Compound, Case, Method, Remark, Result
"thermal ALD of Mo on Mo(321) from MoH2Cp2, then O2, then H2", "doses: 10 Pa for 2 s then 100 Pa for 10 s then 100 Pa for 10 s, with 5 s purges", a mean-field microkinetic model on RPBE//rev-vdW-DF2 (worse than guessing on published processes), "this model missed its lab check; every site acts as a step edge in the model; the precursor already loosens a ligand as it lands; the model has no sink for the precursor's carbon, so any that stays limits growth; saturation is unsure, as dense layers rebuild the surface", "lowest deposition temperature within the ALD window, scanned from 50 to 400 °C 275 °C"
"thermal ALD recipe for Ir on Ir(111) (Ir(Me-amd)(CO)2 pulse, purge, N2O pulse, purge)", "doses: 10 Pa for 2 s then 100 Pa for 10 s, with 5 s purges, Me-amd: N,N'-dimethylacetamidinate", a mean-field microkinetic model on optB88-vdW//rev-vdW-DF2 (worse than guessing on published processes), "this model missed its lab check; the model has no sink for the precursor's carbon, so any that stays limits growth", "lowest deposition temperature within the ALD window, scanned from 50 to 400 °C 275 °C"
"thermal ALD of ruthenium on Ru(0001) with [RuCl2(CO)3]2 as the precursor, followed by NH3 and then H2", "doses: 10 Pa for 2 s then 100 Pa for 10 s then 100 Pa for 10 s, with 5 s purges", a mean-field microkinetic model on RPBE//rev-vdW-DF2 (worse than guessing on published processes), "this model missed its lab check; the model has no sink for the precursor's carbon, so any that stays limits growth", "lowest deposition temperature within the ALD window, scanned from 50 to 400 °C 100 °C"
"thermal ALD of Rh on Rh(111) from Rh(acac)(CO)2, then N2O", "doses: 10 Pa for 2 s then 100 Pa for 10 s, with 5 s purges, acac: acetylacetonate", a mean-field microkinetic model on RPBE//rev-vdW-DF2 (worse than guessing on published processes), "this model missed its lab check; the model has no sink for the precursor's carbon, so any that stays limits growth", "lowest deposition temperature within the ALD window, scanned from 50 to 400 °C 350 °C"
"thermal atomic layer deposition of RhSi from Rh(CH2CHCH2)3 and then SiH3Cl on the silicon-terminated RhSi(011) surface (MnP structure, b < a < c)", "doses: 10 Pa for 2 s then 100 Pa for 10 s, with 5 s purges", a mean-field microkinetic model on optB88-vdW//rev-vdW-DF2 (worse than guessing on published processes), "this model missed its lab check; growth from the precursor alone may be false; the precursor already loosens a ligand as it lands; the model has no sink for the precursor's carbon, so any that stays limits growth; some by-products' volatility is assumed; a dose's limit may be the assumed depth at some temperatures", "lowest deposition temperature within the ALD window, scanned from 50 to 400 °C 100 °C"
"three-pulse thermal ALD process for WSi2 with WCl5 first, SiH4 second and H2 third on Si-terminated tetragonal WSi2(112)", "doses: 10 Pa for 2 s then 100 Pa for 10 s then 100 Pa for 10 s, with 5 s purges", a mean-field microkinetic model on rev-vdW-DF2 (worse than guessing on published processes), "this model missed its lab check; some by-products' volatility is assumed; whether it grows is reversed if a metal atom can join or leave the film with one halogen; saturation is unsure, as dense layers rebuild the surface; rests on which adsorbates are assumed to crowd each other; the precursor may go on decomposing, so the real window may end far lower; the film may be impure; by-products leave only because the model's crowding weakens their binding; a dose's limit may be the assumed depth at some temperatures", "lowest deposition temperature within the ALD window, scanned from 50 to 400 °C 325 °C; ALD window upper limit (scan range 50–400 °C) 400 °C"
thermal NiSi2 ALD on Si-terminated NiSi2(111) with NiCl2(tmeda) as the nickel precursor and SiH3Cl as the subsequent co-reactant, "doses: 10 Pa for 2 s then 100 Pa for 10 s, with 5 s purges, tmeda: tetramethylethylenediamine", a mean-field microkinetic model on optB88-vdW//rev-vdW-DF2 (worse than guessing on published processes), "this model missed its lab check; growth from the precursor alone may be false; the model has no sink for the precursor's carbon, so any that stays limits growth; some by-products' volatility is assumed; saturation is unsure, as dense layers rebuild the surface; a dose's limit may be the assumed depth at some temperatures", "lowest deposition temperature within the ALD window, scanned from 50 to 400 °C 250 °C"
"thermal ALD of Ni2Si on Ni-terminated δ-Ni2Si(100) (axes b < a < c) from NiCp(NO), then Si2Cl6, then H2", "doses: 10 Pa for 2 s then 100 Pa for 10 s then 100 Pa for 10 s, with 5 s purges", a mean-field microkinetic model on rev-vdW-DF2 (worse than guessing on published processes), "this model missed its lab check; the precursor already loosens a ligand as it lands; the model has no sink for the precursor's carbon, so any that stays limits growth; rests on which adsorbates are assumed to crowd each other; the precursor may go on decomposing, so the real window may end far lower; the film may be impure; a dose's limit may be the assumed depth at some temperatures", "lowest deposition temperature within the ALD window, scanned from 50 to 400 °C 150 °C"
"thermal ALD of MoSi2 on Si-terminated tetragonal MoSi2(112) from MoF6, then SiH3CH3", "doses: 10 Pa for 2 s then 100 Pa for 10 s, with 5 s purges", a mean-field microkinetic model on r2SCAN+rVV10//rev-vdW-DF2 (worse than guessing on published processes), "this model missed its lab check; some by-products' volatility is assumed; saturation is unsure, as dense layers rebuild the surface; a dose's limit may be the assumed depth at some temperatures", "lowest deposition temperature within the ALD window, scanned from 50 to 400 °C 325 °C; ALD window upper limit (scan range 50–400 °C) 350 °C"
"thermal ALD recipe for PtSi (pulse order: Pt(CH2CHCH2)2, SiH4, H2) on PtSi(011) with Si surface termination (b < a < c cell)", "doses: 10 Pa for 2 s then 100 Pa for 10 s then 100 Pa for 10 s, with 5 s purges", a mean-field microkinetic model on rev-vdW-DF2 (worse than guessing on published processes), "this model missed its lab check; growth from the precursor alone may be false; the model has no sink for the precursor's carbon, so any that stays limits growth; saturation is unsure, as dense layers rebuild the surface; rests on which adsorbates are assumed to crowd each other; the precursor may go on decomposing, so the real window may end far lower; the film may be impure; the window has gaps; a dose's limit may be the assumed depth at some temperatures", "lowest deposition temperature within the ALD window, scanned from 50 to 400 °C 125 °C"
thermal ALD cycle NbBr5 → purge → SiH4 → purge for NbSi2 on the Si-terminated (10-12) surface of NbSi2, "doses: 10 Pa for 2 s then 100 Pa for 10 s, with 5 s purges", a mean-field microkinetic model on rev-vdW-DF2 (worse than guessing on published processes), "this model missed its lab check; some by-products' volatility is assumed; whether it grows is reversed if a metal atom can join or leave the film with one halogen; saturation is unsure, as dense layers rebuild the surface; rests on which adsorbates are assumed to crowd each other; the precursor may go on decomposing, so the real window may end far lower; by-products leave only because the model's crowding weakens their binding; near this end, may be a numerical spike; near this end, the outcome rests on a by-product's vapour pressure, which is very unsure", "lowest deposition temperature within the ALD window, scanned from 50 to 400 °C 75 °C; ALD window upper limit (scan range 50–400 °C) 75 °C"